{"compound": "tetragonal LuPO4(100)/zircon-type HfSiO4(100) heterojunction", "method": "r²SCAN+rVV10 with HSE06 band edges", "Ev(LuPO4) - Ev(HfSiO4) [eV]": -0.132, "Ec(LuPO4) - Ec(HfSiO4) [eV]": 0.868}